Task: estimate the r2SCAN result for reidite (O4SiZr) (at 10 GPa).
Answer: total (electronic + ionic) dielectric constant 14
When O4SiZr (phase not stated) at ambient pressure is measured, the static permittivity is 12 (293 K).

Task: estimate the PBEsol result for Cl2HgO2PbSn [Cm].
Answer: total (electronic + ionic) dielectric constant 28

Q: What does PBEsol give for CdH6IrNa [F-43m] (on the lattice of NaMgIrH6)?
A: The total (electronic + ionic) dielectric constant is 15.

Q: What does r2SCAN give for MgZn2In2O6 [R3m]?
A: The total (electronic + ionic) dielectric constant is 12.